Computed values

[hybrid DFT (HSE06)] BaPdAg₂In₄ (10-10) (R-3m), 6.7 Å film: theoretical band gap = 0.00 eV